aqueous half-reaction [Ir(OH)5(H2O)]⁻ + H⁺ + e⁻ ⇌ [Ir(OH)4(H2O)2]⁻; ωB97M-V/SMD//B3LYP-D4 with 12 explicit outer waters (remark: the method's mean absolute error on like measurements is 0.19 V); E° vs SHE: 0.82 V